Crystal & Space group & Case & Functional & Remark & Result \\
\hline
W-Mo-Cr compound WMo2Cr & F-43m & under biaxial strain of -2.25% in the (001) plane & hybrid DFT (HSE06) & - & calculated energy band gap 0.0 eV \\
bismuth selenide (Bi4Se3) & R-3m & - & MACE-MPA-0+D3(BJ) (machine-learned potential) & without LO-TO splitting & top zone-centre optical mode 174 cm^-1 \\
Ga3CuAs2Te2 & P-4m2 & - & PET-OMat-S+D3(BJ) (machine-learned potential) & without LO-TO splitting & top zone-centre optical mode 256 cm^-1 \\
Nb-Rh compound Nb3Rh & Pm-3n & uniaxial [110] strain of +1%, laterally clamped & PET-OMat-S (machine-learned potential) & - & E_strained − E_unstrained 1.722 meV/atom; σ_uniaxial (tensile > 0) 3.154 GPa \\
Pt2AuZn3 & P4/mmm & - & MACE-MPA-0 (machine-learned potential) & - & V/N 15 Å³ per atom \\
lanthanum yttrium scandium oxide (La2YScO6) & R3 & - & DFT (PBEsol) & doubtful & electron band mass 0.72 m₀ \\
Mg3BN3 & P4/mmm & - & PET-OMAD-S (machine-learned potential) & without LO-TO splitting & top zone-centre optical mode 1740 cm^-1 \\
cesium gold bromide (Cs4AuBr3) & Cmmm & - & DFT (r2SCAN) & - & electron band mass 0.65 m₀ \\